With HSE, we obtain for B1 InP a formation energy of -0.02 eV/atom. When InP (F-43m) is measured, the formation enthalpy is -88.7 kJ/mol (298 K).
Calculations on HfTaGe (I4/mmm, no. 139) with GGA-PBEsol yield a volume of 17.9 Å³/atom.
Calculations on Sn$_{4}$Si$_{7}$C (P3m1, no. 156) with MGGAC yield a density of states within about 0.4 eV of the Fermi level of 0.077 states/eV per atom.
Calculations on Mg$_{5}$PrLu$_{2}$ (I4/mmm, no. 139) with mBEEF (remark: doubtful) yield a density of states within about 0.2 eV of the Fermi level of 0.886 states/eV per atom and a spin polarisation near the Fermi level of 20.65 %.
With r²SCAN, we obtain for Nb$_{3}$Pt$_{2}$ (I4/mmm, no. 139) a calculated band gap of 0.00 eV.
Calculations on PbMg$_{4}$SSe$_{4}$ (R3m, no. 160) (in the unit cell of PbCd$_{4}$SSe$_{4}$) with GW (G₀W₀@PBEsol) yield a calculated band gap of 2.08 eV.
With r²SCAN, we obtain for KTlInTiCl$_{6}$ (R3, no. 146) ((11$\bar{2}$0) in-plane biaxial strain of +1%) a largest spin moment on one atom of 0.873 μB, an energy relative to the unstrained cell of -0.822 meV/atom and a mean in-plane stress, positive in tension of 0.169 GPa.
With r²SCAN, we obtain for MgBeMn$_{2}$Te$_{4}$ (Cm, no. 8) ([010] axis strained uniaxially by +3%) a calculated band gap of 1.90 eV.
With DD-r²SCANH, we obtain for C$_{10}$H$_{10}$O$_{4}$Te$_{2}$ (P$\bar{1}$, no. 2) (external pressure of 0.5 GPa) a calculated smallest direct gap of 4.774 eV.
Calculations on Nb2SSeTe2 (P3m1, trigonal) (P3m1 site ordering, fraction of unlike pairs = 27%) with r²SCAN (remark: doubtful: it includes the strain energy of another functional's geometry) yield a formation energy of -0.78 eV/atom.
With r²SCAN, we obtain for K$_{3}$BSb$_{2}$ (C2/c, no. 15) an electron effective mass of 0.68 m_e.
Calculations on Hf$_{3}$ZrO$_{8}$ (I$\bar{4}$2m, no. 121) ((001) in-plane biaxial strain of -2%) with GGA-PBEsol yield a lowest optical phonon at the zone centre (negative if imaginary) of 74.97 cm⁻¹, a mean electronic relative permittivity of 5.275, a long-wavelength refractive index (mean over directions) of 2.297 and a birefringence (extraordinary less ordinary index) of -0.070.
With r²SCAN, we obtain for Cr$_{3}$Se$_{4}$ (R$\bar{3}$, no. 148) a volume of 19.0 Å³/atom.
With GGA-PBEsol, we obtain for IrAsTe (Pca2$_{1}$, no. 29) ([010] axis strained uniaxially by -1.5%) a volume of 19.4 Å³/atom.
Calculations on TiNi$_{2}$Pt (P4/mmm, no. 123) with r²SCAN yield a bulk modulus of 227 GPa.
Calculations on SrPb$_{3}$Ti$_{4}$O$_{12}$ (Amm2, no. 38) with HSE yield a calculated smallest direct gap of 3.058 eV.